AM05 run on Pd2TeSeS2 (space group P1), P1 order with 67% unlike pairs (remark: doubtful: it includes the strain energy of another functional's geometry) finished: energy relative to the ordered P21 structure = -8.372 meV atom⁻¹
HSE06 run on Co-Pt-Al compound CoPtAl2 (space group R3) (remark: doubtful: it includes the strain energy of another functional's geometry) finished: energy relative to the ordered P21 structure = 190.3 meV atom⁻¹